Simulation summary

interstitial hydrogen near the interface between amorphous Hf₀.₅Zr₀.₅O₂ and the underlying amorphous SiO₂, 1.3 Å from interface 1 in a-SiO₂, bonded to 1 O for q = +1 and to 1 Si for q = -1 by DFT-r2SCAN (remark: one site in one model; shallow levels aren't counted; its depth differs with its charge) => stable charge with the Fermi level at the VBM of amorphous Hf0.5Zr0.5O2 1 e, stable charge with the Fermi level at the CBM of amorphous Hf0.5Zr0.5O2 -1 e